We ran DFT (PBEsol) on a neutral Sn-on-Pt antisite (site 3 of 3) in Sr2Pt4Ga3Sn [P-4m2] (30-atom cell, from the pure elements) (remark: doubtful) and found that its formation energy E_f is 1.3 eV.

When Ti₆NbMoCo₄ [I4/mmm, no. 139] is calculated with N12, the average volume per atom is 14 Å³/atom.

When ordered PdSe₀.₇₅S₁.₂₅ [P3m1, no. 156] is calculated with rVV10, the ΔE_f is -0.3 eV per atom.

When neutral Ar at an interstitial site in Y₅Ru₂Au [Fmmm, no. 69] (periodic cell with 32 atoms) is calculated with DFT (r2SCAN), the maximum host-atom displacement is 0.415 Å.

We ran DFT (r2SCAN) on a neutral Sn-on-S antisite (next to 1 Pb and 5 Sn) in PbSn₄S₅ [I4, no. 79] (periodic cell with 30 atoms) (remark: doubtful: the cells may differ in a second way, such as a distortion that only some of them made, so their differences needn't come from the stated change) and found that its maximum host-atom displacement is 0.631 Å.

When a Sc₂Cu₂Zn₃(100) slab [C2/m, no. 12] (thickness t = 8.3 Å) is calculated with vdW-DF3-opt1, the workfunction is 3.6 eV.

We ran DFT (PBEsol) on Na2LiCoH6 [Fm-3m] and found that its ν_H is 0.174, its longitudinal wave velocity of the polycrystalline aggregate is 6.334 km s⁻¹, its polycrystalline shear wave velocity is 3.979 km s⁻¹ and its Θ_D (elastic) is 639.6 K.

We ran HISS on a Sc₂Zn₂O₅(101̄0) slab [P3̄m1, no. 164] (thickness t = 8.3 Å) and found that its calculated band gap E_g is 4.3 eV.

When a FeCo₃Ge(001) slab [Cmcm, no. 63] (thickness t = 7.9 Å) is calculated with HSE03 (remark: doubtful: it includes the strain energy of another functional's geometry), the surface energy per unit area is 1.8 J/m^2.

We ran DFT (PBEsol) on the (001) surface of Fe2Ir [Cmcm] (10.1 Å film) (remark: not the ground state; doubtful) and found that its calculated band gap E_g is 0.0 eV.

When the (001) surface of SiSn [P4322] (4.5 Å film, hydrogen-capped) is calculated with LAK, the CBM depth below vacuum is 2.9 eV.

We ran DFT (PBEsol) on a Zr₂TaRh(110) slab [P4/mmm, no. 123] (thickness t = 7.0 Å) and found that its N(E) within ~0.2 eV of E_F is 1.546 states/eV per atom.

When a neutral Pd-on-Al antisite in Pd4In3Al [P4/mmm] (32-atom cell, from the pure elements) is calculated with hybrid DFT (HSE06) (remark: doubtful: it includes the strain energy of another functional's geometry), the formation energy E_f is 1.3 eV.

We ran HISS+SOC on Ti3Nb3GeSi2 [P-62m] and found that its average volume per atom is 16 Å³/atom.

We ran DFT (PBEsol) on a neutral Pb interstitial in Pb₇S₅Se₂ [P1̄, no. 2] (periodic cell with 28 atoms) and found that its calculated E_gap (HOMO-LUMO) is 0.000 eV.

We ran DFT (PBEsol) on Y5ZrN6 [C2/m] (remark: without LO-TO splitting) and found that its top zone-centre optical mode is 562 1/cm.

We ran DFT (PBEsol) on CrMnCoSi [F4̄3m, no. 216] (remark: doubtful) and found that its elastic constant C12 is 178.7 GPa, its elastic constant C44 is 145.7 GPa, its highest spin moment of any atom is 2.411 μ_B, its ν_H is 0.296, its longitudinal wave velocity of the polycrystalline aggregate is 7.005 km s⁻¹ and its polycrystalline shear wave velocity is 3.773 km s⁻¹.

We ran DFT (r2SCAN) on the (100) surface of Y3GeC [Cmcm] (5.5 Å film) (remark: doubtful: the cells may differ in a second way, such as a distortion that only some of them made, so their differences needn't come from the stated change) and found that its surface energy per unit area is 1.4 J/m^2.

We ran PET-OMat-S (machine-learned potential) on Ti₃TaCo₈ [P4̄m2, no. 115] and found that its bulk elastic modulus is 186 GPa.

When Hf₃TiMn₃Ir [Pmmm, no. 47] is calculated with DFT (r2SCAN) (remark: doubtful), the ΔE_f is -0.3 eV per atom.

We ran HSE03 on Ag4CuIn [P4/mmm] and found that its N(E) within ~0.4 eV of E_F is 0.260 states/eV per atom.

When Al substituting for Ge (next to 2 S and 4 Se) in Sn2Ge2SSe7 [Pm] (1 in 4) is calculated with rVV10, the calculated E_gap (HOMO-LUMO) is 0.000 eV.

When a LaBrI₂(010) slab [P2₁/m, no. 11] (thickness t = 11.4 Å) is calculated with DFT (r2SCAN), the ionization energy is 6.2 eV.

When the (110) surface of VWGe4 [C2/m] (9.1 Å film) is calculated with PET-MAD-S 1.6 (machine-learned potential), the surface energy per unit area is 1.6 J/m^2.

When Pd substituting for Zn in ilmenite-type ZnGeO3 [R-3] (1 in 8) is calculated with HISS, the calculated max. energy gap near E_F is 4.423 eV, the calculated E_gap (HOMO-LUMO) is 4.423 eV, the total spin moment m_s of the cell is 2 μ_B and the highest spin moment of any atom is 1.486 μ_B.

We ran DFT (r2SCAN) on a CaIr₂Sn₂(110) slab [P4/nmm, no. 129] (thickness t = 4.4 Å) and found that its nearest-neighbor distance averaged over all atoms is 2.670 Å, its height difference between the highest and lowest nuclei in the film is 3.660 Å and its shortest interatomic distance is 2.442 Å.

We ran DFT (r2SCAN) on a Cu₃Ge(100) slab [I4/mmm, no. 139] (thickness t = 11.0 Å) (remark: doubtful) and found that its N(E) within ~0.2 eV of E_F is 0.278 states/eV per atom.

When a Sc₃CP(110) slab [Cmcm, no. 63] (thickness t = 10.0 Å) is calculated with r²SCAN+D3(BJ), the N(E) within ~0.2 eV of E_F is 0.784 states/eV per atom.

We ran DFT (LDA) on Sc2IrO6 [P42/mnm] and found that its N(E) within ~0.4 eV of E_F is 0.590 states/eV per atom.

We ran DFT (PBEsol) on a neutral Si vacancy in TaNb2Si2 [P4/mbm] (30-atom cell, from the pure elements) and found that its formation energy E_f is 2.2 eV.

We ran DFT (r2SCAN) on Nb on a lattice site in Pd (1 out of 27) and found that its cell parameter a is 3.911 Å, its average bond length at the dopant site (12 nearest neighbors) is 2.734 Å and its relative change in volume per atom is 0.396 %.

We ran MACE-MPA-0 (machine-learned potential) on the (0001) surface of Co2GaGe2 [P-3m1] (14.1 Å film) and found that its surface energy per unit area is 1.0 J/m^2.